Within DFT (r2SCAN), Zr2TiS5Se [Cm, No. 8] is found to have a hole effective mass (harmonic mean over directions) of 0.434 m0.
Within r²SCAN+D3(BJ), Sb4Se4BrCl3 [Cm] is found to have a hole effective mass (harmonic mean over directions) of 0.937 m0, a highest zone-center phonon frequency of the computed cell of 235.9 cm⁻¹ and an enthalpy of mixing ΔH_mix from the P63mc end members SbSeCl and SbSeBr of 0.809 meV atom⁻¹.
ScMoN3 [Ama2] was studied in DFT (PBEsol), where its hole effective mass (harmonic mean over directions) equals 0.680 m0, its arithmetic mean of the Voigt and Reuss shear moduli equals 61.20 GPa, its VRH Young's modulus equals 160.8 GPa, its ν (Hill average) equals 0.314 and its polycrystalline longitudinal elastic wave velocity v_l equals 6.908 km/s.
Within TASK, Al4PAsSb2 [P3m1] is found to have a hole effective mass (harmonic mean over directions) of 0.313 m0.